r²SCAN predicts that an O atom (bonded to 2 In and 1 Zn; to 2 In, 1 Ga and 1 Zn without the defect; 2.57 Å from the defect) at an O vacancy holding one H (charge +1; as H on metal; the missing O was bonded to 1 In, 1 Ga and 2 Zn; nearest metals Ga at 1.9 Å, Zn at 2.3 Å, Zn at 2.4 Å, In at 2.5 Å and Zn at 3.2 Å) in a-InGaZnO4 (remark: such values missed their lab check; a learned potential made the glass) has a C_Q (e²qQ/h) of ¹⁷O of 3.62 MHz and a η_Q of 0.49. r²SCAN gives an O atom (bonded to 1 Ga and 2 Zn; 3.04 Å from the defect) at an O vacancy holding one H (charge -1; as H on metal; the missing O was bonded to 3 Ga; nearest metals Ga at 1.4 Å, In at 2.1 Å, Zn at 2.4 Å, Ga at 3.3 Å and Ga at 3.4 Å) in amorphous In-Ga-Zn-O (In:Ga:Zn = 1:3:2) (remark: such values missed their lab check; a learned potential made the glass; metals trap two of the electrons, and in HSE06 such forms are almost never as stable as charge +1) a C_Q (e²qQ/h) of ¹⁷O of 5.26 MHz and a η_Q of 0.77. r²SCAN gives an O atom (bonded to 2 In and 2 Zn; 3.74 Å from the defect) at an O vacancy holding two H (charge 0; as two H on metals; the missing O was bonded to 4 In; nearest metals In at 2.2 Å, In at 2.2 Å, In at 2.2 Å, In at 2.3 Å and In at 3.7 Å) in amorphous In-Ga-Zn-O (In:Ga:Zn = 4:1:1) (remark: such values missed their lab check; a learned potential made the glass; includes a lasting rearrangement of the glass) a C_Q (e²qQ/h) of ¹⁷O of 2.56 MHz and a η_Q of 0.74. HSE06 on r2SCAN geometries gives an O atom (bonded to 4 In; 3.01 Å from the defect) at an O vacancy (charge +2; the missing O was bonded to 3 In; nearest metals In at 2.2 Å, In at 2.3 Å, In at 2.3 Å, In at 3.6 Å and In at 3.6 Å) in amorphous In-Ga oxide (In:Ga = 3:1) (remark: such values missed their lab check; a learned potential made the glass) a C_Q (e²qQ/h) of ¹⁷O of 3.28 MHz. HSE06 on r2SCAN geometries predicts that an O atom (bonded to 2 In and 2 Zn; 3.16 Å from the defect) at an O vacancy (charge 0; the missing O was bonded to 3 In and 1 Zn; nearest metals In at 1.5 Å, Zn at 1.8 Å, In at 2.3 Å, In at 2.9 Å and Zn at 3.3 Å) in amorphous In-Ga-Zn-O (In:Ga:Zn = 5:1:6) (remark: such values missed their lab check; a learned potential made the glass) has a C_Q (e²qQ/h) of ¹⁷O of -3.03 MHz. HSE06 on r2SCAN geometries gives an O atom (bonded to 1 In and 3 Zn; 2.89 Å from the defect) at an O vacancy (charge 0; the missing O was bonded to 3 In and 1 Zn; nearest metals In at 1.8 Å, Zn at 1.8 Å, In at 2.5 Å, In at 3.1 Å and Zn at 3.6 Å) in amorphous In-Ga-Zn-O (In:Ga:Zn = 4:2:3) (remark: such values missed their lab check; a learned potential made the glass; the sign means little, as η is near 1) a C_Q (e²qQ/h) of ¹⁷O of -1.79 MHz. r²SCAN predicts that an O atom (bonded to 4 Zn; 2.88 Å from the defect) at an O vacancy holding two H (charge 0; as two H on metals; the missing O was bonded to 1 In, 1 Ga and 2 Zn; nearest metals Ga at 1.8 Å, Zn at 1.8 Å, Zn at 2.5 Å, In at 2.9 Å and Zn at 3.5 Å) in amorphous In-Ga-Zn oxide (In:Ga:Zn = 1:3:6) (remark: such values missed their lab check; a learned potential made the glass; includes a lasting rearrangement of the glass) has a C_Q (e²qQ/h) of ¹⁷O of 1.57 MHz and a η_Q of 0.63. r²SCAN gives an O atom (bonded to 4 Ga; 3.07 Å from the defect) at interstitial H (charge +1; as a hydroxyl; nearest metals Ga at 2.5 Å, Ga at 2.6 Å, Ga at 2.9 Å, Ga at 3.0 Å and Ga at 3.3 Å) in a-Ga2O3 (remark: such values missed their lab check; a learned potential made the glass) a C_Q (e²qQ/h) of ¹⁷O of 3.67 MHz and a η_Q of 0.31.